First-principles data

the Σ3 (110)/(114)[1-10] asymmetric tilt grain boundary in bcc Fe was studied in r²SCAN (remark: not checked against measurements; r2SCAN probably overstates its magnetism; a lower structure may exist), where its work of separation to the crystal's plain, relaxed faces equals 3.96 J/m².